DFT results

r2SCAN meta-GGA predicts that HfZrH4 (Imma) has a lattice parameter along the a axis of 6.453 angstrom, a cell parameter along the b axis of 10.25 angstrom and a lattice constant c of 6.460 angstrom.